r²SCAN predicts that rutile GeO2 (P42/mnm) (under biaxial strain of +1% in the (001) plane) has a hole mass (harmonic mean over directions) of 1.322 m_e, an energy relative to the unstrained cell of 2.219 meV/atom and a mean in-plane stress, positive in tension of 3.728 GPa.